Relaxed structures from a DFT study of an N dangling bond (backed by two Si and one Ga) near the interface of Si3N4 on the polar faces of GaN

They can include metastable forms and reference structures, such as a clean host or a free molecule. Learned potentials proposed many of the starting structures, and made any amorphous part.

A reaction's end (Ga75H22N146Si50, charge +1), relaxed in r2SCAN:
293
Lattice="11.4786 0 0 -0.4415 11.4701 0 -0.2932 -0.2245 23.9293" pbc="T T T"
H 7.232 10.304 0.019
N 10.159 1.23 0.444
N 0.03 6.628 0.542
N 9.18 4.401 0.685
N 6.989 1.965 0.786
N 3.839 2.714 0.836
N 0.758 3.566 0.837
N 6.128 4.98 0.757
N 2.166 8.859 0.821
N 10.535 9.636 0.773
N 4.3 11.093 0.78
N 1.682 0.44 0.872
N 3.051 5.776 0.89
N 8.298 7.355 0.92
N 5.261 8.08 0.884
N 7.413 10.404 1.007
Ga 8.732 2.498 1.256
Ga 10.126 7.842 1.345
Ga 9.227 10.97 1.317
Ga 0.384 1.689 1.37
Ga 5.694 3.172 1.411
Ga 10.944 4.875 1.422
Ga 4.764 6.267 1.411
Ga 1.769 7.041 1.37
Ga 0.834 10.172 1.382
Ga 6.53 0.275 1.452
Ga 3.386 0.905 1.462
Ga 2.575 4.07 1.469
Ga 7.844 5.561 1.458
Ga 3.916 9.339 1.49
Ga 6.996 8.616 1.557
N 0.352 1.743 3.336
N 8.791 2.506 3.265
N 10.963 4.835 3.336
N 1.69 7.092 3.343
N 10.102 7.85 3.303
N 0.811 10.128 3.35
N 9.216 10.94 3.29
N 6.529 0.2 3.398
N 3.469 0.95 3.403
N 5.651 3.262 3.364
N 2.567 4.007 3.404
N 7.869 5.552 3.374
N 4.809 6.319 3.374
N 3.906 9.367 3.405
N 6.997 8.614 3.457
Ga 1.677 0.453 3.993
Ga 10.083 1.238 3.992
Ga 7.009 1.998 3.966
Ga 3.901 2.737 4.029
Ga 0.797 3.514 4
Ga 9.204 4.269 3.982
Ga 6.099 5.031 4.02
Ga 3.021 5.812 3.987
Ga -0.059 6.606 4.013
Ga 8.346 7.337 4.015
Ga 2.12 8.867 4.02
Ga 10.524 9.65 3.973
Ga 7.452 10.429 4.006
Ga 5.225 8.087 4.057
Ga 4.342 11.158 4.057
N 10.087 1.228 5.948
N 7.002 1.991 5.93
N 0.806 3.516 5.948
N 9.208 4.278 5.927
N 3.019 5.812 5.943
N 10.523 9.652 5.927
N 1.682 0.46 5.957
N 3.898 2.746 5.973
N 6.108 5.036 5.957
N -0.069 6.59 5.954
N 8.337 7.347 5.951
N 5.221 8.099 5.987
N 2.125 8.88 5.963
N 7.448 10.418 5.952
N 4.337 11.163 5.995
Ga 6.556 0.212 6.601
Ga 3.441 0.968 6.621
Ga 0.372 1.736 6.621
Ga 8.759 2.496 6.588
Ga 5.67 3.247 6.595
Ga 2.576 4.029 6.594
Ga 10.972 4.797 6.582
Ga 7.879 5.557 6.562
Ga 4.781 6.305 6.602
Ga 1.707 7.091 6.593
Ga 10.096 7.883 6.597
Ga 7 8.63 6.576
Ga 3.889 9.375 6.612
Ga 0.8 10.153 6.62
Ga 9.21 10.916 6.608
N 8.754 2.501 8.537
N 5.662 3.241 8.545
N 2.582 4.029 8.547
N 10.983 4.804 8.528
N 7.873 5.569 8.497
N 4.787 6.295 8.548
N 1.714 7.094 8.534
N 10.101 7.909 8.541
N 6.992 8.633 8.516
N 6.541 0.199 8.557
N 3.439 0.972 8.574
N 0.383 1.74 8.587
N 3.886 9.362 8.551
N 0.806 10.151 8.585
N 9.207 10.918 8.56
Ga 9.2 4.304 9.124
Ga -0.062 6.611 9.132
Ga 8.329 7.359 9.117
Ga 5.233 8.091 9.14
Ga 10.082 1.229 9.203
Ga 6.991 1.98 9.19
Ga 3.892 2.754 9.213
Ga 0.83 3.535 9.21
Ga 6.126 5.021 9.156
Ga 3.012 5.808 9.194
Ga 2.126 8.868 9.218
Ga 7.44 10.405 9.193
Ga 4.315 11.148 9.178
Ga 1.695 0.447 9.271
Ga 10.528 9.687 9.286
N 9.196 4.347 11.047
N 8.338 7.378 11.034
N 10.073 1.255 11.137
N 6.141 4.986 11.114
N 3.012 5.813 11.15
N -0.061 6.648 11.054
N 5.243 8.052 11.079
N 7.417 10.401 11.147
N 4.267 11.102 11.113
N 1.696 0.436 11.248
N 6.99 1.962 11.159
N 3.889 2.76 11.175
N 0.84 3.579 11.19
N 2.139 8.841 11.182
N 10.526 9.744 11.289
Ga 10.953 4.883 11.641
Ga 6.474 0.159 11.726
Ga 8.776 2.565 11.705
Ga 7.875 5.627 11.712
Ga 4.805 6.259 11.698
Ga 10.086 7.912 11.715
Ga 7.001 8.601 11.694
Ga 3.927 9.291 11.742
Ga 0.358 1.773 11.788
Ga 5.666 3.213 11.764
Ga 1.672 7.059 11.805
Ga 3.464 0.959 11.867
Ga 2.606 4.06 11.897
Ga 0.891 10.11 11.981
Ga 9.097 11.03 11.954
H 0.318 1.801 13.335
H 0.095 0.039 13.37
H 3.633 1.1 13.439
N 6.043 -0.005 13.561
N 8.926 2.969 13.551
N 10.791 5.2 13.582
N 8.086 5.794 13.637
N 5.024 6.093 13.608
N 10.014 7.813 13.622
N 6.991 8.289 13.592
H 10.743 10.908 13.593
N 1.426 7.094 13.747
N 4.072 8.664 13.749
N 8.908 0.075 13.778
N 2.964 4.288 13.82
N 5.575 3.122 13.886
H -0.026 4.526 13.996
N 1.573 9.762 13.994
H 6.558 3.359 14.081
Si 9.143 4.573 14.091
H 4.272 9.607 14.121
Si 8.415 7.438 14.151
Si 5.513 7.612 14.196
Si -0.212 6.824 14.267
H 0.455 2.687 14.448
Si 4.593 4.636 14.371
Si 2.408 8.314 14.488
Si 5.639 1.322 14.604
Si 8.846 1.637 14.62
Si 6.99 11.159 14.559
N 0.544 3.416 15.168
N 7.258 1.358 15.293
Si 2.148 3.93 15.292
Si 0.887 10.549 15.286
N 1.494 0.772 15.497
N 9.206 4.34 15.76
N 10.68 10.568 15.753
N 4.65 0.475 15.913
N 10.086 1.813 15.873
N 3.329 2.75 15.853
N 5.72 7.629 15.909
N 8.489 7.868 15.861
N 6.582 10.166 15.896
N -0.373 6.79 16.023
N 4.721 4.818 16.1
Si 10.593 3.433 16.173
N 2.834 8.017 16.184
Si -0.158 0.744 16.265
Si 2.993 1.16 16.253
H 9.079 5.14 16.364
N 1.961 5.266 16.419
Si 7.056 8.595 16.433
Si 9.823 7.597 16.907
Si 4.409 7.906 16.909
N 1.333 10.031 16.939
Si 5.293 10.865 16.898
Si 4.54 3.329 16.983
H 6.43 2.053 17.064
Si 3.46 5.39 17.218
Si 0.489 5.739 17.165
Si -0.321 10.185 17.355
N 4.268 9.566 17.519
N 11.068 4.19 17.617
Si 2.539 9.149 17.63
N 5.686 2.332 17.714
H 6.823 6.036 17.832
N 2.575 1.35 17.91
N -0.131 0.315 18.026
N 10.345 8.893 17.985
N 9.41 6.436 18.095
N 4.088 6.686 18.115
N 6.861 0.107 18.171
N 3.5 3.986 18.198
N 7.094 8.763 18.15
H 1.911 0.665 18.251
N 0.616 6.724 18.607
H 8.746 2.123 18.65
Si 7.938 5.983 18.79
Si 2.67 2.714 18.937
Si 7.382 10.351 18.884
N 9.639 2.191 19.133
Si 10.063 3.87 19.054
Si 5.915 1.251 19.151
N 8.363 4.418 19.337
Si 10.364 0.674 19.429
Si 10.571 6.505 19.386
N 2.128 8.827 19.355
N 8.985 10.658 19.518
Si 6.514 8.118 19.718
Si 10.116 9.283 19.67
Si 4.294 6.266 19.839
N 4.982 -0.089 19.951
N 1.31 3.013 19.977
Si 1.618 7.248 19.957
N 3.83 2.277 20.1
N 10.939 4.962 20.081
N 5.438 4.887 20.165
N 7.507 6.85 20.245
N 2.582 5.842 20.28
N 9.906 7.756 20.344
N 4.907 7.913 20.281
N 6.647 9.745 20.321
N 6.406 2.463 20.354
Si 7.124 4.028 20.435
N 2.146 0.306 20.503
Si 1.136 4.639 20.62
N -0.018 9.872 20.622
Si 1.726 10.05 20.593
Si 4.9 3.353 20.749
Si 3.779 0.722 20.791
Si 4.791 9.72 20.813
N 10.991 0.921 21.145
Si 1.131 1.578 21.059
H -0.375 10.689 21.134
Si 8.693 7.355 21.483
H 0.183 8.221 21.534
N 0.713 7.349 21.569
N 3.143 9.867 21.684
Si 7.266 10.085 21.922
N 8.365 0.275 22.154
N 7.364 4.287 22.172
N 0.782 4.816 22.328
N 8.203 8.732 22.328
N 4.514 3.627 22.405
N 9.55 6.007 22.364
N 5.536 10.139 22.409
H 7.569 0.806 22.53
N 4.081 0.932 22.467
Si 9.804 1.249 22.506
N 1.673 2.28 22.546
N 10.122 3.024 22.52
H 5.493 6.11 22.554
Si -0.162 6.225 22.655
Si 8.968 4.382 22.841
Si 5.788 4.714 22.939
Si 3.431 2.395 23.046
Si 0.376 3.338 23.046
Si 4.058 10.822 22.962
H 1.932 8.63 23.728
H 10.166 9.394 23.681
H 7.947 7.289 23.84
H 5.009 7.914 23.793

A reaction's end (Ga75H22N146Si50, charge +1), relaxed in r2SCAN:
293
Lattice="11.4786 0 0 -0.4415 11.4701 0 -0.2932 -0.2245 23.9293" pbc="T T T"
H 7.235 10.307 0.025
N 10.156 1.229 0.446
N 0.03 6.628 0.543
N 9.18 4.403 0.688
N 1.682 0.432 0.839
N 6.988 1.965 0.796
N 3.834 2.713 0.842
N 0.758 3.565 0.836
N 6.126 4.979 0.767
N 2.164 8.857 0.832
N 10.536 9.635 0.784
N 4.299 11.091 0.787
N 3.053 5.776 0.861
N 8.301 7.354 0.926
N 5.261 8.078 0.894
N 7.414 10.404 1.013
Ga 8.732 2.499 1.256
Ga 10.131 7.84 1.348
Ga 9.229 10.97 1.32
Ga 0.401 1.678 1.362
Ga 5.688 3.17 1.412
Ga 10.947 4.873 1.421
Ga 4.746 6.263 1.415
Ga 1.782 7.03 1.366
Ga 0.838 10.183 1.387
Ga 6.526 0.275 1.452
Ga 3.367 0.9 1.459
Ga 2.579 4.087 1.466
Ga 7.841 5.56 1.46
Ga 3.913 9.337 1.495
Ga 6.994 8.614 1.558
N 0.352 1.743 3.338
N 8.792 2.506 3.271
N 10.964 4.834 3.341
N 10.103 7.848 3.31
N 9.217 10.939 3.299
N 6.529 0.199 3.404
N 3.469 0.95 3.408
N 5.65 3.261 3.371
N 2.566 4.004 3.408
N 7.871 5.55 3.38
N 4.81 6.318 3.384
N 1.689 7.092 3.351
N 3.905 9.366 3.414
N 0.812 10.126 3.362
N 6.999 8.614 3.462
Ga 1.677 0.452 3.988
Ga 10.088 1.239 3.991
Ga 7.008 1.998 3.959
Ga 3.896 2.736 4.027
Ga 0.799 3.511 3.998
Ga 9.207 4.269 3.981
Ga 6.098 5.032 4.018
Ga 3.02 5.809 3.982
Ga -0.055 6.604 4.014
Ga 8.348 7.337 4.012
Ga 2.118 8.864 4.02
Ga 10.528 9.648 3.974
Ga 7.452 10.428 4.004
Ga 5.225 8.085 4.055
Ga 4.339 11.159 4.055
N 7.004 1.991 5.932
N 9.212 4.278 5.934
N 3.018 5.809 5.948
N 10.527 9.651 5.937
N 1.683 0.461 5.964
N 10.091 1.227 5.958
N 3.897 2.746 5.98
N 0.806 3.513 5.956
N 6.111 5.036 5.961
N -0.069 6.586 5.963
N 8.341 7.348 5.955
N 5.223 8.099 5.99
N 2.125 8.88 5.971
N 7.451 10.417 5.958
N 4.337 11.163 6.001
Ga 6.555 0.211 6.591
Ga 3.441 0.97 6.619
Ga 0.377 1.735 6.621
Ga 8.759 2.496 6.581
Ga 5.669 3.248 6.587
Ga 2.574 4.029 6.596
Ga 10.977 4.793 6.586
Ga 7.88 5.558 6.556
Ga 4.78 6.304 6.595
Ga 1.709 7.09 6.59
Ga 10.099 7.881 6.595
Ga 7 8.626 6.569
Ga 3.891 9.373 6.608
Ga 0.806 10.156 6.619
Ga 9.213 10.914 6.603
N 8.755 2.502 8.539
N 5.663 3.243 8.542
N 10.991 4.797 8.543
N 7.877 5.572 8.496
N 4.786 6.295 8.545
N 1.715 7.095 8.535
N 10.106 7.91 8.549
N 6.994 8.629 8.515
N 6.542 0.197 8.556
N 3.44 0.973 8.583
N 0.388 1.734 8.605
N 2.575 4.026 8.56
N 3.889 9.361 8.551
N 0.816 10.158 8.6
N 9.212 10.913 8.568
Ga 9.201 4.31 9.114
Ga 6.126 5.024 9.147
Ga -0.055 6.609 9.131
Ga 8.332 7.359 9.115
Ga 5.232 8.088 9.134
Ga 10.083 1.232 9.181
Ga 6.985 1.981 9.174
Ga 3.895 2.759 9.209
Ga 0.833 3.525 9.234
Ga 3.012 5.809 9.193
Ga 2.132 8.864 9.22
Ga 7.438 10.398 9.17
Ga 4.314 11.145 9.165
Ga 1.704 0.45 9.285
Ga 10.544 9.682 9.273
N 9.193 4.349 11.044
N 8.344 7.382 11.036
N 10.062 1.247 11.133
N 6.984 1.958 11.148
N 6.141 4.992 11.101
N 3.006 5.812 11.143
N -0.06 6.645 11.055
N 5.245 8.056 11.074
N 7.425 10.395 11.141
N 4.268 11.098 11.11
N 3.896 2.765 11.176
N 0.828 3.54 11.246
N 2.143 8.84 11.181
N 1.718 0.443 11.308
N 10.555 9.748 11.315
Ga 10.953 4.881 11.633
Ga 6.475 0.15 11.699
Ga 8.761 2.572 11.654
Ga 7.865 5.632 11.709
Ga 4.8 6.261 11.698
Ga 10.089 7.903 11.727
Ga 6.997 8.591 11.699
Ga 3.507 0.978 11.836
Ga 0.341 1.732 11.826
Ga 5.673 3.23 11.769
Ga 1.675 7.056 11.812
Ga 3.93 9.283 11.75
Ga 9.12 10.994 11.832
Ga 2.61 4.069 11.921
Ga 0.926 10.1 12.013
H 0.146 1.592 13.395
N 6.074 -0.056 13.526
H 3.915 1.178 13.477
N 8.907 2.954 13.521
N 10.776 5.202 13.574
N 8.076 5.782 13.638
N 5.034 6.109 13.593
N 9.997 7.827 13.63
N 6.988 8.301 13.596
N 1.401 7.115 13.74
N 4.057 8.672 13.745
N 5.584 3.137 13.842
N 2.986 4.284 13.792
N 8.975 -0.008 13.914
H -0.001 4.561 13.965
N 1.575 9.802 13.963
H 6.556 3.352 14.083
Si 9.137 4.573 14.066
Si 8.4 7.428 14.149
H 4.254 9.612 14.124
Si 5.5 7.616 14.194
Si 4.595 4.652 14.342
Si -0.222 6.84 14.26
H 0.573 2.765 14.37
Si 5.474 1.281 14.506
Si 2.39 8.318 14.485
H 9.282 10.986 14.465
Si 8.687 1.698 14.62
Si 6.909 11.129 14.607
H 10.76 1.805 14.694
N 0.616 3.451 15.128
N 7.183 1.345 15.256
Si 2.239 3.941 15.272
Si 0.907 10.57 15.259
N 1.53 0.792 15.498
N 10.246 1.829 15.618
N 9.211 4.277 15.738
N 10.678 10.631 15.685
N 3.382 2.72 15.841
N 4.625 0.411 15.898
N 5.692 7.636 15.906
N 8.468 7.847 15.86
N 6.577 10.155 15.937
N -0.384 6.773 16.012
Si 10.682 3.521 16.127
N 4.728 4.813 16.081
N 2.805 8.037 16.177
Si -0.033 0.757 16.325
Si 3.028 1.162 16.286
H 9.021 5.051 16.364
N 1.992 5.272 16.407
Si 7.035 8.569 16.452
Si 9.8 7.559 16.9
Si 4.379 7.918 16.908
N 1.286 10.018 16.912
Si 5.26 10.847 16.929
Si 4.556 3.32 16.974
H 6.419 2.017 17.057
Si 3.486 5.383 17.215
Si 0.538 5.769 17.154
Si -0.37 10.16 17.304
N 4.247 9.56 17.547
N -0.37 4.186 17.599
Si 2.513 9.152 17.616
N 5.697 2.327 17.711
H 6.821 6.021 17.835
N 2.582 1.347 17.923
N 10.287 8.894 17.946
N -0.172 0.312 17.997
N 9.405 6.401 18.086
N 4.09 6.688 18.11
N 6.844 0.102 18.175
N 3.515 3.983 18.192
N 7.085 8.748 18.161
H 2.117 0.58 18.384
N 0.611 6.747 18.589
Si 7.93 5.972 18.801
Si 2.685 2.721 18.938
Si 7.362 10.344 18.884
H 8.63 2.169 19.048
N 9.644 2.193 19.042
Si 10.064 3.876 19.031
Si 5.9 1.26 19.157
N 8.362 4.41 19.349
N 2.11 8.837 19.345
Si 10.346 0.675 19.431
Si 10.573 6.497 19.374
N 8.974 10.662 19.499
Si 6.502 8.109 19.731
Si 10.101 9.28 19.655
Si 4.284 6.265 19.839
N 4.974 -0.087 19.957
N 1.312 3.015 19.964
Si 1.61 7.257 19.954
N 3.838 2.271 20.104
N 10.94 4.958 20.058
N 5.431 4.884 20.169
N 7.499 6.842 20.25
N 2.569 5.846 20.27
N 9.897 7.752 20.318
N 4.896 7.909 20.289
N 6.64 9.739 20.324
N 6.417 2.461 20.366
Si 7.112 4.039 20.448
N 2.139 0.308 20.504
Si 1.13 4.638 20.615
N -0.033 9.882 20.59
Si 1.717 10.051 20.592
Si 3.775 0.719 20.804
Si 4.903 3.347 20.761
Si 4.779 9.721 20.815
N 10.981 0.928 21.132
Si 1.128 1.587 21.056
H -0.393 10.694 21.108
Si 8.695 7.355 21.477
H 0.162 8.219 21.522
N 0.704 7.356 21.561
N 3.134 9.869 21.685
Si 7.259 10.083 21.925
N 8.361 0.278 22.143
N 7.359 4.298 22.182
N 0.771 4.819 22.319
N 8.209 8.736 22.318
N 4.513 3.624 22.412
N 9.549 6.012 22.36
N 5.528 10.137 22.411
H 7.56 0.814 22.502
N 4.074 0.93 22.476
Si 9.798 1.25 22.515
N 1.671 2.29 22.537
N 10.116 3.024 22.518
H 5.482 6.111 22.563
Si -0.162 6.227 22.656
Si 8.966 4.387 22.844
Si 5.779 4.717 22.95
Si 0.377 3.343 23.045
Si 4.049 10.82 22.97
Si 3.424 2.396 23.053
H 1.93 8.632 23.74
H 10.172 9.396 23.692
H 7.952 7.283 23.845
H 5.004 7.908 23.804

A reaction's end (Ga75H22N146Si50, charge +1), relaxed in r2SCAN:
293
Lattice="11.4786 0 0 -0.4415 11.4701 0 -0.2932 -0.2245 23.9293" pbc="T T T"
H 7.231 10.303 0.02
N 10.158 1.229 0.444
N 0.029 6.628 0.542
N 9.179 4.4 0.685
N 6.989 1.964 0.787
N 3.838 2.714 0.836
N 0.758 3.565 0.837
N 6.127 4.979 0.758
N 2.165 8.858 0.821
N 10.535 9.635 0.774
N 4.299 11.092 0.78
N 1.681 0.44 0.873
N 3.05 5.776 0.891
N 8.297 7.354 0.921
N 5.26 8.08 0.884
N 7.412 10.404 1.007
Ga 8.731 2.498 1.257
Ga 10.125 7.841 1.346
Ga 9.226 10.97 1.317
Ga 0.383 1.688 1.371
Ga 5.694 3.171 1.411
Ga 10.943 4.875 1.422
Ga 4.763 6.266 1.412
Ga 1.768 7.04 1.37
Ga 0.833 10.171 1.383
Ga 6.529 0.274 1.452
Ga 3.385 0.904 1.463
Ga 2.574 4.069 1.47
Ga 7.843 5.56 1.459
Ga 3.915 9.338 1.491
Ga 6.995 8.615 1.558
N 0.351 1.743 3.336
N 8.79 2.505 3.265
N 10.962 4.834 3.337
N 1.689 7.092 3.344
N 10.101 7.849 3.303
N 9.215 10.939 3.291
N 6.528 0.2 3.398
N 3.468 0.949 3.403
N 5.651 3.261 3.365
N 2.567 4.006 3.404
N 7.869 5.551 3.375
N 4.808 6.318 3.374
N 3.905 9.366 3.406
N 0.811 10.127 3.35
N 6.996 8.614 3.458
Ga 1.676 0.452 3.994
Ga 10.082 1.237 3.992
Ga 7.008 1.997 3.966
Ga 3.9 2.736 4.03
Ga 0.796 3.513 4
Ga 9.203 4.269 3.982
Ga 6.098 5.031 4.02
Ga 3.02 5.811 3.987
Ga -0.06 6.606 4.013
Ga 8.345 7.337 4.015
Ga 2.119 8.866 4.02
Ga 10.523 9.649 3.973
Ga 7.451 10.428 4.007
Ga 5.225 8.087 4.057
Ga 4.341 11.158 4.058
N 10.086 1.228 5.949
N 7.002 1.991 5.93
N 0.805 3.515 5.949
N 9.207 4.277 5.928
N 3.018 5.811 5.943
N 10.522 9.652 5.927
N 1.681 0.46 5.957
N 3.897 2.745 5.974
N 6.107 5.036 5.958
N -0.07 6.589 5.954
N 8.336 7.347 5.952
N 5.22 8.098 5.987
N 2.124 8.879 5.964
N 7.447 10.418 5.953
N 4.337 11.162 5.996
Ga 6.555 0.211 6.601
Ga 3.44 0.968 6.622
Ga 0.371 1.735 6.621
Ga 8.758 2.495 6.589
Ga 5.669 3.246 6.595
Ga 2.575 4.029 6.594
Ga 10.971 4.796 6.582
Ga 7.878 5.557 6.563
Ga 4.78 6.304 6.602
Ga 1.706 7.09 6.593
Ga 10.095 7.882 6.597
Ga 6.999 8.629 6.577
Ga 3.888 9.374 6.613
Ga 0.799 10.153 6.62
Ga 9.209 10.916 6.609
N 8.754 2.5 8.538
N 5.661 3.24 8.546
N 2.581 4.029 8.548
N 10.982 4.803 8.528
N 7.872 5.569 8.498
N 4.786 6.294 8.548
N 1.713 7.093 8.534
N 10.1 7.908 8.541
N 6.991 8.632 8.516
N 6.54 0.199 8.557
N 3.438 0.971 8.574
N 0.382 1.739 8.588
N 3.885 9.362 8.551
N 0.805 10.15 8.585
N 9.206 10.918 8.561
Ga 9.199 4.304 9.125
Ga -0.063 6.61 9.133
Ga 8.328 7.359 9.117
Ga 5.232 8.09 9.14
Ga 10.081 1.229 9.204
Ga 6.99 1.979 9.191
Ga 3.891 2.753 9.213
Ga 0.829 3.535 9.21
Ga 6.125 5.02 9.157
Ga 3.011 5.807 9.195
Ga 2.125 8.867 9.219
Ga 7.44 10.405 9.194
Ga 4.314 11.148 9.178
Ga 1.695 0.447 9.271
Ga 10.527 9.686 9.287
N 9.195 4.347 11.047
N 8.337 7.377 11.034
N 10.072 1.254 11.138
N 6.14 4.985 11.114
N -0.062 6.647 11.054
N 5.242 8.051 11.08
N 7.416 10.4 11.148
N 4.266 11.102 11.114
N 1.695 0.436 11.248
N 6.989 1.962 11.159
N 3.888 2.759 11.175
N 0.839 3.578 11.191
N 3.011 5.812 11.15
N 2.138 8.84 11.183
N 10.525 9.743 11.29
Ga 10.953 4.882 11.642
Ga 6.473 0.158 11.727
Ga 8.775 2.564 11.705
Ga 7.874 5.626 11.713
Ga 4.804 6.258 11.699
Ga 10.085 7.911 11.716
Ga 7 8.601 11.694
Ga 3.926 9.291 11.742
Ga 0.357 1.772 11.789
Ga 5.665 3.212 11.764
Ga 1.671 7.058 11.805
Ga 3.463 0.958 11.867
Ga 2.605 4.059 11.897
Ga 0.89 10.11 11.981
Ga 9.095 11.03 11.955
H 0.32 1.801 13.337
H 0.096 0.041 13.367
H 3.63 1.1 13.439
N 6.041 -0.007 13.561
N 8.925 2.969 13.551
N 10.79 5.2 13.583
N 8.085 5.793 13.637
N 5.023 6.092 13.608
N 10.012 7.812 13.623
N 6.99 8.288 13.592
H 10.745 10.91 13.592
N 1.425 7.094 13.747
N 4.071 8.663 13.749
N 8.907 0.075 13.779
N 2.963 4.287 13.82
N 5.574 3.121 13.886
H -0.027 4.525 13.997
N 1.572 9.762 13.995
H 6.556 3.359 14.081
Si 9.142 4.572 14.092
H 4.271 9.607 14.122
Si 8.414 7.437 14.152
Si 5.512 7.612 14.197
Si -0.213 6.823 14.268
H 0.453 2.686 14.448
Si 4.592 4.635 14.372
Si 2.407 8.314 14.488
Si 5.638 1.321 14.604
Si 8.845 1.637 14.621
Si 6.989 11.159 14.559
N 0.543 3.415 15.169
N 7.257 1.357 15.293
Si 2.148 3.929 15.292
Si 0.886 10.548 15.287
N 1.493 0.771 15.498
N 9.205 4.339 15.761
N 10.678 10.567 15.753
N 4.648 0.474 15.914
N 10.085 1.812 15.873
N 3.328 2.749 15.853
N 5.719 7.628 15.909
N 8.489 7.867 15.861
N 6.581 10.165 15.896
N -0.374 6.789 16.024
N 4.72 4.817 16.1
Si 10.592 3.432 16.173
N 2.833 8.016 16.184
Si -0.159 0.743 16.265
Si 2.992 1.159 16.254
H 9.078 5.139 16.366
N 1.96 5.265 16.42
Si 7.055 8.595 16.433
Si 9.822 7.596 16.908
Si 4.408 7.905 16.909
N 1.332 10.03 16.94
Si 5.292 10.864 16.898
Si 4.539 3.328 16.984
H 6.429 2.052 17.064
Si 3.459 5.389 17.219
Si 0.488 5.738 17.165
Si -0.323 10.184 17.355
N 4.267 9.565 17.519
N 11.067 4.19 17.618
Si 2.538 9.148 17.63
N 5.685 2.331 17.714
H 6.822 6.036 17.832
N 2.573 1.35 17.911
N -0.133 0.314 18.026
N 10.344 8.892 17.985
N 9.41 6.436 18.096
N 4.087 6.685 18.115
N 6.861 0.106 18.171
N 3.499 3.985 18.199
N 7.093 8.762 18.151
H 1.91 0.665 18.252
H 8.746 2.122 18.649
N 0.615 6.723 18.608
Si 7.937 5.982 18.79
Si 2.668 2.713 18.938
Si 7.381 10.35 18.885
N 9.638 2.191 19.133
Si 10.062 3.869 19.054
Si 5.914 1.25 19.152
N 8.362 4.418 19.337
Si 10.364 0.673 19.429
Si 10.571 6.504 19.386
N 2.127 8.826 19.355
N 8.984 10.657 19.519
Si 6.513 8.117 19.719
Si 10.115 9.282 19.671
Si 4.293 6.266 19.84
N 4.982 -0.089 19.951
N 1.309 3.012 19.977
Si 1.617 7.247 19.957
N 3.828 2.277 20.102
N 10.938 4.961 20.081
N 5.437 4.886 20.165
N 7.506 6.85 20.246
N 2.581 5.841 20.281
N 9.905 7.755 20.344
N 4.906 7.912 20.281
N 6.646 9.744 20.322
N 6.405 2.462 20.354
Si 7.123 4.027 20.436
N 2.145 0.305 20.503
Si 1.135 4.638 20.62
N -0.019 9.871 20.623
Si 1.725 10.049 20.593
Si 4.899 3.353 20.75
Si 3.778 0.722 20.792
Si 4.79 9.719 20.814
N 10.991 0.92 21.145
Si 1.13 1.578 21.06
H -0.376 10.69 21.133
Si 8.692 7.354 21.483
H 0.182 8.22 21.534
N 0.712 7.349 21.57
N 3.143 9.867 21.684
Si 7.265 10.084 21.922
N 8.364 0.275 22.154
N 7.363 4.287 22.173
N 0.781 4.815 22.329
N 8.202 8.73 22.328
N 4.513 3.626 22.406
N 9.549 6.007 22.364
N 5.535 10.138 22.41
H 7.568 0.805 22.531
N 4.081 0.931 22.468
Si 9.803 1.248 22.507
N 1.672 2.279 22.547
N 10.122 3.023 22.52
H 5.492 6.109 22.554
Si -0.163 6.224 22.656
Si 8.967 4.381 22.842
Si 5.787 4.713 22.939
Si 3.43 2.394 23.047
Si 0.375 3.337 23.046
Si 4.057 10.821 22.963
H 1.931 8.629 23.729
H 10.165 9.393 23.682
H 7.946 7.289 23.841
H 5.009 7.913 23.794
